First-principles data

rev-vdW-DF2//r2SCAN+rVV10 gives the reaction [C6H6N]* + Mo(MeCp)(CO)2(NO) → [C6H6N]Mo(MeCp)(CO)(NO)* + CO (Mo(MeCp)(CO)2(NO) = dicarbonyl(methylcyclopentadienyl)(nitrosyl)molybdenum) at a full inhibitor layer of aniline (bound by aniline + OH* → C6H6N* + H2O; 4.5 per nm²) on amorphous Al2O3 with 7.2 OH per nm² (1.11 nm² cell) (remark: not checked against measurements; from a constrained structure, not a true saddle; one patch of a glass that a learned potential made; the slab has a lower form) an ETS relative to the separated reactants of 4.41 eV and a transition-state energy relative to the adsorbed state of 4.93 eV. HSE06-D3(BJ)//r2SCAN+rVV10 predicts that the reaction Mo(CO)6 → Mo(CO)5* + CO at a full inhibitor layer of benzotriazole (bound by benzotriazole + OH* → C6H4N3* + H2O; 2.1 per nm²) on a-SiO₂ slab with 4.1 surface OH per nm² (1.45 nm² of surface per supercell) (remark: not checked against measurements; one patch of a glass that a learned potential made; the slab has a lower form) has an ETS relative to the separated reactants of 0.68 eV, a transition-state energy relative to the adsorbed state of 1.45 eV, a change in transition-state energy due to the inhibitor (inhibited − uninhibited, most favorable site on each) of 0.42 eV, an adsorbed-product state energy with respect to the isolated reactants of 0.25 eV and an E(separated products) − E(separated reactants) of 0.49 eV. r2SCAN+rVV10 gives the reaction MoCl5 → MoCl4* + Cl* at a full inhibitor layer of pyridine (bound by pyridine → C5H4N* + ½ H2; 4.5 per nm²) on bare TiN(100) (1.78 nm² cell) (remark: not checked against measurements; from a constrained structure, not a true saddle; the top may be a constrained point on the way into the layer) an ETS relative to the separated reactants of -1.98 eV and a change in transition-state energy due to the inhibitor (inhibited − uninhibited, most favorable site on each) of 3.65 eV. r2SCAN+rVV10 predicts that the reaction [C6H6N]* + HfCp2Cl2 → Cl* + [C6H6N]Hf(C5H5)2Cl* (HfCp2Cl2 = dichlorobis(cyclopentadienyl)hafnium) at a full inhibitor layer of aniline (bound by aniline → C6H6N* + ½ H2; 1.9 per nm²) on clean (0001) surface of ruthenium (1.57 nm² of surface per supercell) (remark: not checked against measurements) has an ETS relative to the separated reactants of -0.75 eV, a transition-state energy relative to the adsorbed state of 0.30 eV and an adsorbed-product state energy with respect to the isolated reactants of -1.37 eV.